crystal, symmetry, system, method, remark, result
ScNi5Al4 intermetallic, No. 123, "copper replacing nickel (14-fold site), on 1 of 20 sublattice sites", DFT-r2SCAN, -, lattice parameter a 2.890 Å; cell parameter along the c axis 14.98 Å; average of the 14 shortest interatomic distances from the doping site 2.675 Å; relative change in mean atomic volume 0.431 %
Al5As2Sb3, Cm, -, OFR2, -, hole conductivity effective mass (directional harmonic mean) 0.223 m0
Ti3Ni5, P4/mmm, "(110) surface, 10.8 Å film", DFT-PBEsol, -, density of states within about 0.2 eV of the Fermi energy 0.762 states/eV per atom
Ti6Rh7Al16, Fm-3m, -, DFT (LDA), -, density of states within about 0.4 eV of the Fermi energy 0.560 states/eV per atom
RbAlS2, C2/c, -, DFT-HSE06, -, strong optical absorption onset E_onset at 10 μm⁻¹ 5.486 eV; reflectivity at 589 nm 9.472 %; index of refraction at 589 nm 1.889; k (589 nm) 0.000; index of refraction at 193 nm 2.758; k (193 nm) 0.606
iridium cobalt lead oxide (IrCoPbO6), No. 149, "neutral copper interstitial, supercell size: 27 atoms", DFT-HSE06, -, spin polarization near the Fermi level -27.48 %; cell spin magnetic moment 5.318 μB; max. atomic spin moment ms 0.825 μB
scandium monotelluride, No. 194, "(11-20)-oriented surface, 8.1 Å thin film", DFT-PBEsol, -, vacuum work function 3.63 eV
Cs2HgClBr3, No. 71, "(100)-oriented surface, 13.6 Å thin film", PET-OMAD-S+D3(BJ) (machine-learned potential), -, surface energy 0.27 J/m^2
tin selenide (Sn3Se4), No. 12, -, DFT (LDA), -, density of states within about 0.4 eV of the Fermi energy 0.506 states/eV per atom
CaAu2Al intermetallic, No. 194, -, DFT (LDA), doubtful: it includes the strain energy of another functional's geometry, formation enthalpy -0.68 eV/atom
hafnium nitride (Hf4N5), No. 87, -, DFT-HSE06, -, density of states within about 0.4 eV of the Fermi energy 0.154 states/eV per atom
Ca2Pd6Ga intermetallic, No. 12, -, BEEF-vdW, -, calculated bandgap 0.00 eV
TaV3B4, Cm, -, DFT-r2SCAN, -, average bond length from Ta to its 7 closest atoms 2.325 Å; average bond length from V to its 7 closest atoms 2.298 Å
SnTe2, R-3m, "sheet, 1 layer", HSE06+D3(BJ), -, vacuum work function 5.14 eV
lithium copper tantalum selenide (LiCu2TaSe4), No. 111, -, DFT-PBEsol, -, Hill-averaged shear modulus GH 12.59 GPa; Hill Young's modulus EH 31.93 GPa; elastic tensor component C11 72.43 GPa; elastic tensor component C12 13.36 GPa; elastic tensor component C13 4.68 GPa; elastic tensor component C33 33.39 GPa
rhombohedral BaTiO3, R3m, "Sr substituting for Ti, 1 in 7", DFT-PBEsol, -, cell spin magnetic moment 1.997 μB; max. atomic spin moment ms 0.139 μB